1. Ni6ZnAl8 (R-3), neutral Ni-on-Al antisite (6-fold site), 60-atom cell, from the pure elements: r2SCAN meta-GGA E<sub>form</sub> 1.88 eV
2. SnSi5C6 (Pmm2), neutral Si-on-C antisite (site 1 of 4), 48-atom cell, from the pure elements: DFT (PBEsol) E<sub>form</sub> 3.39 eV